Calculated properties

We ran HSE06 on W substituting for Si near the interface of SiO2 on Si3N4 (d = 1.2 Å from interface 2 into a-SiO2, first shell 1 N / 3 O) (remark: one site in one model; this method missed its lab check) and found that its isotropic W-183 hyperfine coupling constant of the atom with the largest spin density, charge state 0 is -47.4 MHz. When a short-circuited metal-ferroelectric-metal capacitor with (001)-oriented Pca21 Hf0.5Zr0.5O2 and RuAl(110) electrodes (8 cation planes thick, ordered, RuAl in the CsCl structure strained to the film, abrupt single-domain, cubic fluorite reference for P, 1/2 N excess per outermost cation at the top interface, P oriented toward the top interface) is calculated with RPBE on r2SCAN+rVV10 geometries (remark: not checked against measurements), the top-interface n-type SBH change from its stoichiometric value is -0.27 eV. We ran ωB97M-V/SMD//B3LYP-D4 on INT2 of the aqueous In–O bond cleavage in the In(OH)2(H2O)–OIn(OH)2(H2O) cluster (In2O3 model) by HF2⁻ with NH4⁺ (3 further explicit waters, etchant at 1 mol/L, its parts already together, a path on which the metal first binds the new group; at this point: with the bond whole and a new group other than water on the metal) and found that its Wiberg bond index of the In–O bond to the leaving group is 0.35, its intrinsic atomic orbital partial charge on the central indium atom is 1.58 e and its leaving O atom charge (IAO) is -0.91 e. We ran r2SCAN on an O atom (bonded to 2 In and 1 Ga; 3.65 Å from the defect) at an O vacancy holding one H (charge -1; as H on metal; the missing O was bonded to 1 In, 1 Ga and 2 Zn; nearest metals Ga at 1.8 Å, Zn at 1.8 Å, In at 2.4 Å, Zn at 2.4 Å and Ga at 2.6 Å) in amorphous In-Ga-Zn oxide (In:Ga:Zn = 3:2:1) (remark: such values missed their lab check; a learned potential made the glass; it may ionize in a larger cell; metals trap two of the electrons, and in HSE06 such forms are almost never as stable as charge +1) and found that its ¹⁷O QCC (C_Q) is 3.47 MHz and its EFG asymmetry parameter η is 0.69. When the gas-phase ligand exchange Rh(hfac)(CO)2 + AlCl3 → RhCl(CO)2 + Al(hfac)Cl2 (hfac: hexafluoroacetylacetonate) is calculated with transition-state theory with Eckart tunneling on PBE0-D3(BJ)//ωB97X-D3(BJ) (remark: not checked against measurements; in ωB97M-V at 300 °C it's limited by collisions, so only an upper bound; overstated, as the saddle lies below the reactants; the pair may be trapped as a complex), the base-10 logarithm of the limiting high-pressure rate constant k∞ in cm³ molecule⁻¹ s⁻¹ at 100 °C is -9.7, the base-10 logarithm of the limiting high-pressure rate constant k∞ in cm³ molecule⁻¹ s⁻¹ at 200 °C is -9.6, the base-10 logarithm of the limiting high-pressure rate constant k∞ in cm³ molecule⁻¹ s⁻¹ at 300 °C is -9.9 and the base-10 logarithm of the limiting high-pressure rate constant k∞ in cm³ molecule⁻¹ s⁻¹ at 400 °C is -10.6. When the elementary step CH3CHC* + * → CH2CHC* + H* on Ni2Al3(10-11) with Al termination is calculated with harmonic transition-state theory on optB88-vdW//rev-vdW-DF2 (remark: the same calculation in rev-vdW-DF2 missed its lab check on barriers), the log10(kf/s⁻¹) at 200 °C is 2.6, the log10(kf/s⁻¹) at 300 °C is 4.4, the log10(kf/s⁻¹) at 400 °C is 5.6 and the log10 of the backward rate constant in site⁻¹ s⁻¹ at 300 °C and unit coverages is 3.1. When a neutral Te atom on Si's site in clean 2×1 reconstruction of Si(001), using a four-dimer slab cell (in-plane supercell area 1.18 nm²) is calculated with rev-vdW-DF2//r2SCAN+rVV10 (remark: r2SCAN+rVV10 missed its lab check), the segregation energy from the ninth to the second atomic layer, negative if favourable is -1.24 eV, the ΔE_seg (L9 → L3, trough site between dimer rows), <0 favourable is -0.64 eV, the E_seg, 9th → 4th layer, between dimer rows (negative if favorable) is -0.55 eV and the energy change on moving the atom from the ninth to the sixth layer is -0.27 eV. We ran r2SCAN+rVV10 with HSE06 band edges on Ir on As's site in monoclinic As2Se3 in P21/c (on the 4e site with 3 Se neighbours at a mean 2.43 Å, in the growth that favours it most, with chemical potentials relative to the elements of -1.54 eV for Ir and -0.34 eV for As) (remark: a lower state may be missing; the defect may not keep this charge in a larger cell; not checked against measurements) and found that its defect formation energy at the valence band maximum (q = +3) is 2.67 eV. We ran HSE06 on r2SCAN geometries on the 8 Ga atoms in amorphous indium gallium zinc oxide with an atomic ratio of In:Ga:Zn = 5:1:3 (pristine, quenched model 6) (remark: such values missed their lab check; a learned potential made the glass) and found that its mean absolute ⁷¹Ga quadrupolar coupling constant C_Q over all sites is 18.3 MHz, its average magnitude of C_Q(⁷¹Ga) for the 4 Ga atoms bonded to 4 O is 17.9 MHz and its average magnitude of C_Q(⁷¹Ga) for the 3 Ga atoms bonded to 5 O is 18.0 MHz. When an yttrium–niobium defect pair (Y_Hf–Nb_Hf) in m-HfO2 (charge +1, spin 1/2, about C1 symmetry, nucleus: Nb with 7 O at 1.88 to 2.24 Å, part of the defect, 3.71 Å from the atom with the most spin) is calculated with r2SCAN on HSE06 geometries, the Voronoi atomic spin population ρ is -0.002 electrons. When water attack on the Si-O bond of Si(OH)3-OH, assisted by NH3, in aqueous solution (3 extra explicit H2O, [etchant] = 1 M, associative pathway) is calculated with DLPNO-CCSD(T)/CBS//B3LYP-D4 plus ωB97M-V/SMD solvation (remark: this method missed its lab check), the effective activation Gibbs energy at 25 °C (maximum rise above the lowest preceding minimum, reactants included) is 64.9 kJ/mol and the common logarithm of the transition-state theory (TST) rate per bond per second in 1 molar etchant at 25 °C is 1.4. We ran transition-state theory on ωB97M-V//r2SCAN+rVV10 on the reaction O-Cr(acac)2* + H2O → O-Cr(OH)(acac)* + Hacac (co-reactant's ligand exchange; following O-H* + Cr(acac)3 → O-Cr(acac)2* + Hacac; the grafted Cr is bonded to one O and one OH of the surface) on α-cristobalite SiO2(101) with 4.9 single silanols per nm² (1.63 nm² cell) (remark: r2SCAN+rVV10 missed its lab check on barriers; a lower path may exist; the products lie above the transition state; the saddle may be that of another motion) and found that its log10[k(300 °C)/s⁻¹], starting from the adsorbed state is 3.0 and its log10[k(400 °C)/s⁻¹], starting from the adsorbed state is 4.4. When a Ga atom (bonded to 4 O; 3.85 Å from the defect) at an O vacancy (charge 0; the missing O was bonded to 2 In and 1 Zn; nearest metals Zn at 1.3 Å, In at 2.1 Å, In at 2.2 Å, Ga at 2.9 Å and Ga at 3.0 Å) in amorphous In-Ga-Zn oxide (In:Ga:Zn = 2:1:3) is calculated with r2SCAN (remark: such values missed their lab check; a learned potential made the glass), the ⁷¹Ga C_Q is -7.6 MHz and the EFG asymmetry parameter η is 0.88. We ran transition-state theory on ωB97M-V//PBE0-D3(BJ) on the gas-phase reaction Mo(Me-amd)3 + H2 → MoH(Me-amd)2 + HMe-amd (Me-amd: N,N'-dimethylacetamidinato) (remark: not checked against measurements; oxidative addition wasn't searched) and found that its log10 of the rate per molecule in s⁻¹ at a co-reactant partial pressure of 100 Pa and 200 °C is -13.2, its log10 of the rate per molecule in s⁻¹ at a co-reactant partial pressure of 100 Pa and 300 °C is -10.2 and its log10 of the rate per molecule in s⁻¹ at a co-reactant partial pressure of 100 Pa and 400 °C is -8.1. We ran r2SCAN+rVV10 on rescaled r2SCAN geometries on F bound to the Zr vacancy in CZr in Fm-3m, no. 225 (F at Zr vacancy, 5 Zr and 2 C neighbours, host C displaced off lattice sites, vacancy formation included, F2 gas and elemental Zr references) (remark: not checked against measurements) and found that its heat of solution without zero-point correction is 2.76 eV and its energy of solution corrected for zero-point vibrations using r2SCAN frequencies is 2.78 eV. When an O atom (bonded to 1 In and 3 Zn; 2.68 Å from the defect) at an O vacancy holding one H (charge -1; as H on metal; the missing O was bonded to 2 In and 2 Zn; nearest metals Zn at 1.9 Å, In at 1.9 Å, Zn at 2.4 Å, In at 2.6 Å and Zn at 3.0 Å) in amorphous InZnO_x (In/Zn = 1/2) is calculated with HSE06 on r2SCAN geometries (remark: such values missed their lab check; a learned potential made the glass; it may ionize in a larger cell; metals trap two of the electrons, and in HSE06 such forms are almost never as stable as charge +1), the ¹⁷O QCC (C_Q) is -2.08 MHz. We ran PBEsol on HSE06 geometries on a silicon–silicon defect pair (Si_N–Si_N) in β-N4Si3 (charge +1, spin 1/2, on the N site with 3 Si at a mean 1.73 Å and the N site with 3 Si at a mean 1.73 Å, about C3 symmetry, nucleus: Si with 4 Si at 2.20 to 2.43 Å, part of the defect and with the most spin) (remark: this charge is never the stable one; the isotropic part lacks core polarization) and found that its ²⁹Si Fermi contact term is -56.9 MHz and its anisotropic HF interaction constant b for ²⁹Si (defined by A∥ = a + 2b) is -37.0 MHz. We ran rev-vdW-DF2 on the reaction TiCpCl3* → TiCpCl2* + Cl* on Si-terminated C54-TiSi2(111) precovered with 5.1 I per nm² (1.36 nm² cell) (remark: this method missed its lab check on clean surfaces' barriers) and found that its Ea from the adsorbed reactant is 0.57 eV. When an O atom (bonded to 3 In and 1 Ga; 3.20 Å from the defect) at an O vacancy holding two H (charge 0; as two H on metals; the missing O was bonded to 1 In and 2 Ga; nearest metals Ga at 2.0 Å, Ga at 2.2 Å, In at 2.7 Å, In at 3.4 Å and In at 3.6 Å) in amorphous indium gallium zinc oxide with an atomic ratio of In:Ga:Zn = 3:1:1 is calculated with r2SCAN (remark: such values missed their lab check; a learned potential made the glass), the ¹⁷O QCC (C_Q) is 3.90 MHz and the EFG asymmetry parameter η is 0.41. When gaseous CoCp(SMe2)⁺ (quartet, cation of: (cyclopentadienyl)(dimethyl sulfide)cobalt) is calculated with ωB97X-D3(BJ), the shortest center-to-ligand Co-C distance is 2.125 angstrom, the longest Co–C distance from the central atom to a ligand is 2.247 angstrom, the Co–S distance is 2.288 angstrom and the ∠(Cp_cent–Co–S) is 146 deg. We ran DLPNO-CCSD(T)/CBS//B3LYP-D4 plus ωB97M-V/SMD solvation on aqueous-phase Si–O bond cleavage by H2O in a Si(CH3)3-OH cluster model of low-k organosilicate glass (3 additional explicit water molecules, pure water, direct pathway without an adduct) (remark: this method missed its lab check; the change with temperature is unreliable) and found that its log10 of the Eyring rate constant per bond (s⁻¹) in pure water at 80 °C is -13.8 and its log10 of the Eyring rate constant per bond (s⁻¹) in pure water at 160 °C is -10.5. We ran r2SCAN on Mn solute at the fcc Cu Σ7 (321)[-111] STGB (with 1.05 solute atoms per square nanometre) (remark: this method missed its lab check) and found that its energy change on moving the solute from its most stable bulk Cu site to the most stable segregation site (negative if bound) is -0.36 eV. When the reaction Ru(Me-amd)2(CO)2* → Ru(Me-amd)2(CO)* + CO* on Al-terminated RuAl(100) precovered with 14.9 Al per nm² (1.61 nm² cell, Me-amd: N,N'-dimethylacetamidinate) is calculated with r2SCAN+rVV10//rev-vdW-DF2 (remark: the same calculation in rev-vdW-DF2 missed its lab check on clean surfaces' barriers; the saddle has no imaginary mode on a rigid slab; the surface itself rearranges; the layer is metastable; an earlier saddle may be higher; it binds differently on the clean surface), the change in apparent activation energy relative to the clean surface, both measured from the gas phase is -0.20 eV. When the adsorbed product of the step Fe(CO)5 → Fe(CO)4* + CO on hydroxylated α-Al2O3(0001), with 15.3 bridging OH per nm² (coverage 0.73 per nm²) is calculated with r2SCAN on r2SCAN+rVV10 geometries (remark: the product may have lower forms), the ΔE_vac (adsorbate-covered minus adsorbate-free surface) is 1.05 eV. When an ordered monolayer of the amine C4H11N (R-NH2 → RNH2*, R = butyl) on unmodified ZrO2(001) in the monoclinic phase is calculated with r2SCAN+rVV10 on rev-vdW-DF2 geometries (remark: not checked against measurements; the surface may rebuild to a lower form; a small difference, which magnifies errors; at one density or more, includes a rearrangement of the surface), the grafting energy per additional molecule between grafting densities of 2.48 and 3.73 nm⁻² (negative = favourable) is -1.5 eV. When Y substituting for Ta in amorphous Ta50C25N25 (mean value over the sites sampled) is calculated with RPBE on r2SCAN geometries (remark: not checked against measurements; a learned potential made the glass), the E_sub (vs. bulk Y and bulk Ta) is 0.60 eV. When V_O near the a-La2O3/a-SiO2 interface (3.1 Å from interface 1 on the amorphous La2O3 side, bonded to 4 La atoms, EF at the valence-band top of amorphous La2O3, relative to molecular O2) is calculated with HSE06 (remark: one site in one model; not checked against measurements), the E_f (q = +1) is 1.73 eV and the E_f (q = 0) is 5.87 eV. When a Zn atom (bonded to 4 O at 1.91 to 2.04 Å) (the higher in coupling of 2 such) in amorphous InZnO_x (In/Zn = 1/5) (pristine, quenched model 3) is calculated with r2SCAN (remark: such values missed their lab check; a learned potential made the glass), the ⁶⁷Zn quadrupole coupling C_Q (eQV_zz/h) is 23.5 MHz and the EFG asymmetry parameter η is 0.49. When an ordered monolayer of the thiol C18H38S (R-SH → RS* + ½ H2, R = octadecyl) on bare β-Mo2N(001) (5.54 molecules per nm², 1 per cell) is calculated with rev-vdW-DF2 (remark: not checked against measurements; r2SCAN+rVV10's magnetism here may be an artefact), the work function of the bare surface is 4.14 eV. When the aqueous conversion of [Hg(C2H7NO)2]²⁺ (seesaw, singlet, ligand bound by 2 alcohol OH and 2 amine N, protonated at coordinated alcohol O ×2) to [Hg(C2H7NO)2(H2O)2]²⁺ (seesaw, singlet, ligand bound by 2 amine N, protonated at alcohol O ×2) (balanced by liquid water; ligand, in any protonation state: ethanolamine) is calculated with ωB97M-V/SMD//B3LYP-D4 with 12 explicit outer waters and a learned potential's vibrations (remark: not checked against measurements; unsure by about 10 kJ/mol), the standard Gibbs free energy change at 25 °C is 10.0 kJ/mol. We ran HSE06 on interstitial H near the interface of amorphous SiO2 on β-Ga2O3(-201) (5.2 Å into the β-Ga2O3 from interface 2, bonded to 1 O at charge +1, bonded to 2 Ga at charge -1) (remark: one site in one model; the H stays a proton, with its electrons on the stack's own atoms; this method missed its lab check) and found that its isotropic Ga-69 hyperfine coupling constant of the atom with the largest spin density, charge state 0 is 2223.4 MHz. When Si3Ge:Ga (P-4m2, [Ga] = 1.9×10²⁰ cm⁻³, 1.56% of Ge sites) (ordered alloy phase, periodic dopants in the neutral charge state, undoped r2SCAN lattice vectors, spin-orbit effects omitted) is calculated with r2SCAN (remark: not checked against measurements), the εv − εF is 0.117 eV and the depth of the Fermi level below the CBM is 0.643 eV.